Calculated properties

Compound  Case  Theory  Remark  Result
SiCl2I2* → SiClI2* + Cl* on Ru/Si-terminated RuSi(110) with the CsCl structure  -  harmonic transition-state theory on optB88-vdW//rev-vdW-DF2  the same calculation in rev-vdW-DF2 missed its lab check on barriers; the path may rise further; it probably has a faster way to split; only an estimate, as no saddle converged; further bonds break past the saddle  log10 of the rate constant of the forward reaction in s⁻¹ at 200 °C 11.2; log10 of the rate constant of the forward reaction in s⁻¹ at 300 °C 11.3; log10 of the rate constant of the forward reaction in s⁻¹ at 400 °C 11.4; lg(k_rev/s⁻¹) at 300 °C, site-normalised, unit coverages 0.8; log10 γ at 300 °C, γ = reaction probability per gas-surface collision 0.0
*WO2I → *WO2 + *I on t-WSi2(112) (tetragonal phase, Si-terminated)  -  harmonic transition-state theory on rev-vdW-DF2  this method missed its lab check on barriers  log10 of the rate constant of the forward reaction in s⁻¹ at 200 °C 10.7; log10 of the rate constant of the forward reaction in s⁻¹ at 300 °C 10.9; log10 of the rate constant of the forward reaction in s⁻¹ at 400 °C 11.1
reaction CH* → C* + H* on Si-terminated NiSi2(111)  -  harmonic transition-state theory on RPBE//rev-vdW-DF2  -  log10 of the rate constant of the forward reaction in s⁻¹ at 200 °C -3.6; log10 of the rate constant of the forward reaction in s⁻¹ at 300 °C -0.6; log10 of the rate constant of the forward reaction in s⁻¹ at 400 °C 1.5; lg(k_rev/s⁻¹) at 300 °C, site-normalised, unit coverages 6.9
the reaction SiH2OCH(CH2N(CH3)2)(CH3)* → dmap* + SiH2* on Ni-terminated δ-Ni2Si(100) (axes b < a < c)  dmap: 1-dimethylamino-2-propoxide  harmonic transition-state theory on r²SCAN+rVV10//rev-vdW-DF2  the same calculation in rev-vdW-DF2 missed its lab check on barriers; a much lower path may exist  log10 of the rate constant of the forward reaction in s⁻¹ at 200 °C 0.9; log10 of the rate constant of the forward reaction in s⁻¹ at 300 °C 3.0; log10 of the rate constant of the forward reaction in s⁻¹ at 400 °C 4.5; lg(k_rev/s⁻¹) at 300 °C, site-normalised, unit coverages 5.9
the reaction SiHBr2* → SiBr2* + H* on Mo(111)  -  harmonic transition-state theory on RPBE//rev-vdW-DF2  the path may rise further; only an estimate, as no saddle converged; further bonds break past the saddle  log10 of the rate constant of the forward reaction in s⁻¹ at 200 °C 10.9; log10 of the rate constant of the forward reaction in s⁻¹ at 300 °C 11.3; log10 of the rate constant of the forward reaction in s⁻¹ at 400 °C 11.7; lg(k_rev/s⁻¹) at 300 °C, site-normalised, unit coverages 7.7
the reaction CH3CH2OH* → CH2CH2OH* + H* on Ru(0001) precovered with 1.9 (EtCp) per nm²  1.59 nm² cell  harmonic transition-state theory on rev-vdW-DF2  this method missed its lab check on clean surfaces' barriers  log10 of the rate constant of the forward reaction in s⁻¹ at 200 °C 4.0; log10 of the rate constant of the forward reaction in s⁻¹ at 300 °C 5.4; log10 of the rate constant of the forward reaction in s⁻¹ at 400 °C 6.4; lg(k_rev/s⁻¹) at 300 °C, site-normalised, unit coverages 3.1
NH3 + I → NH2 + HI reaction with all species adsorbed on Al/Rh-terminated RhAl(110)  -  harmonic transition-state theory on optB88-vdW//rev-vdW-DF2  the same calculation in rev-vdW-DF2 missed its lab check on barriers  log10 of the forward rate coefficient in s⁻¹ per surface site at 200 °C, for unit coverages of the reactants -4.8; log10 of the forward rate coefficient in s⁻¹ per surface site at 300 °C, for unit coverages of the reactants -1.9; log10 of the forward rate coefficient in s⁻¹ per surface site at 400 °C, for unit coverages of the reactants 0.1; lg(k_rev/s⁻¹) at 300 °C, site-normalised, unit coverages 11.8
the reaction CH3F* → CH3* + F* on Al/Co-terminated CoAl(110)  -  harmonic transition-state theory on optB88-vdW//rev-vdW-DF2  the same calculation in rev-vdW-DF2 missed its lab check on barriers  log10 of the rate constant of the forward reaction in s⁻¹ at 200 °C 5.9; log10 of the rate constant of the forward reaction in s⁻¹ at 300 °C 7.2; log10 of the rate constant of the forward reaction in s⁻¹ at 400 °C 8.2; lg(k_rev/s⁻¹) at 300 °C, site-normalised, unit coverages -5.3; log10 γ at 300 °C, γ = reaction probability per gas-surface collision -4.9
SiH2Br(ads) → SiHBr(ads) + H(ads) on Si-terminated Mo3Si(110)  -  harmonic transition-state theory on r²SCAN+rVV10//rev-vdW-DF2  the same calculation in rev-vdW-DF2 missed its lab check on barriers  log10 of the rate constant of the forward reaction in s⁻¹ at 200 °C 10.1; log10 of the rate constant of the forward reaction in s⁻¹ at 300 °C 10.7; log10 of the rate constant of the forward reaction in s⁻¹ at 400 °C 11.0; lg(k_rev/s⁻¹) at 300 °C, site-normalised, unit coverages 11.0
decomposition of surface-bound N(CH3)2 to surface-bound CH3NCH2 and hydrogen adatom on Rh(111)  -  harmonic transition-state theory on optB88-vdW//rev-vdW-DF2  the same calculation in rev-vdW-DF2 missed its lab check on barriers  log10 of the rate constant of the forward reaction in s⁻¹ at 200 °C 8.2; log10 of the rate constant of the forward reaction in s⁻¹ at 300 °C 9.1; log10 of the rate constant of the forward reaction in s⁻¹ at 400 °C 9.7; lg(k_rev/s⁻¹) at 300 °C, site-normalised, unit coverages 6.4
*SiCl2I → *SiClI + *Cl on t-MoSi2(112) (tetragonal phase, Si-terminated)  -  harmonic transition-state theory on rev-vdW-DF2  this method missed its lab check on barriers; the saddle has no imaginary mode on a rigid slab  log10 of the rate constant of the forward reaction in s⁻¹ at 200 °C 11.4; log10 of the rate constant of the forward reaction in s⁻¹ at 300 °C 11.6; log10 of the rate constant of the forward reaction in s⁻¹ at 400 °C 11.7; lg(k_rev/s⁻¹) at 300 °C, site-normalised, unit coverages 8.1
NiSi(010) surface step CH3Cl(ad) → CH3(ad) + Cl(ad) (Ni/Si-terminated, cell edges b < a < c)  -  harmonic transition-state theory on optB88-vdW//rev-vdW-DF2  the same calculation in rev-vdW-DF2 missed its lab check on barriers  log10 of the rate constant of the forward reaction in s⁻¹ at 200 °C 7.3; log10 of the rate constant of the forward reaction in s⁻¹ at 300 °C 8.5; log10 of the rate constant of the forward reaction in s⁻¹ at 400 °C 9.3; lg(k_rev/s⁻¹) at 300 °C, site-normalised, unit coverages -8.8; log10 γ at 300 °C, γ = reaction probability per gas-surface collision -3.2
reaction Al(N(CH3)3)* → Al* + N(CH3)3* on Al-terminated γ-TiAl(110)  -  harmonic transition-state theory on r²SCAN+rVV10//rev-vdW-DF2  the same calculation in rev-vdW-DF2 missed its lab check on barriers; the energy of spin polarization is rev-vdW-DF2's; the slab's lower magnetic state isn't used  log10 of the rate constant of the forward reaction in s⁻¹ at 200 °C 2.4; log10 of the rate constant of the forward reaction in s⁻¹ at 300 °C 4.3; log10 of the rate constant of the forward reaction in s⁻¹ at 400 °C 5.7; lg(k_rev/s⁻¹) at 300 °C, site-normalised, unit coverages 7.4
Al(CH3)2ClI(ads) → Al(CH3)2I(ads) + Cl(ads) on Al-terminated Al3Ta(110)  -  harmonic transition-state theory on r²SCAN+rVV10//rev-vdW-DF2  the same calculation in rev-vdW-DF2 missed its lab check on barriers; an earlier saddle may be higher  log10 of the rate constant of the forward reaction in s⁻¹ at 200 °C 6.6; log10 of the rate constant of the forward reaction in s⁻¹ at 300 °C 7.7; log10 of the rate constant of the forward reaction in s⁻¹ at 400 °C 8.4; lg(k_rev/s⁻¹) at 300 °C, site-normalised, unit coverages 5.6
the reaction CHCC* → CH* + C2* on Al-terminated θ-CuAl2(001)  -  harmonic transition-state theory on optB88-vdW//rev-vdW-DF2  the same calculation in rev-vdW-DF2 missed its lab check on barriers; the surface itself rearranges  log10 of the rate constant of the forward reaction in s⁻¹ at 200 °C -0.8; log10 of the rate constant of the forward reaction in s⁻¹ at 300 °C 1.6; log10 of the rate constant of the forward reaction in s⁻¹ at 400 °C 3.3
breakup of surface-bound CHCHCCHCHC into surface-bound CCHCHCCHC and H fragments on (021)-oriented, Si-terminated C49 TiSi2 (crystal axes chosen so that a < c < b)  -  harmonic transition-state theory on optB88-vdW//rev-vdW-DF2  the same calculation in rev-vdW-DF2 missed its lab check on barriers; the surface itself rearranges  log10 of the rate constant of the forward reaction in s⁻¹ at 200 °C 5.6; log10 of the rate constant of the forward reaction in s⁻¹ at 300 °C 7.0; log10 of the rate constant of the forward reaction in s⁻¹ at 400 °C 8.1